Computed values

Task: estimate the PBEsol result for monoclinic ordered Mg0.25Cd0.25Zn0.5O (Pm) (2/2 SL).
Answer: density 5.348 g/cm³, mean distance to the nearest neighbour 1.994 Å, lattice constant a 5.770 Å, lattice constant b 3.330 Å, lattice constant c 10.71 Å and β of the conventional cell 90.39 °

Q: What does PBE give for LuZr (P-6m2) (3 + 3 superlattice)?
A: The density is 8.516 g/cm³, the mean distance to the nearest neighbour is 3.231 Å, the lattice constant a is 3.359 Å, the lattice constant c is 15.94 Å, the mean distance from Lu to its 12 nearest neighbours is 3.370 Å and the mean distance from Zr to its 12 nearest neighbours is 3.278 Å.